Within DFT-PBEsol, Ni substituting for Co in TiCo in Pm-3m (1 in 16) is found to have a cell parameter a of 2.942 Å, an average distance from the dopant site to its 8 nearest neighbors of 2.550 Å and a relative change in volume per atom of 0.157 %.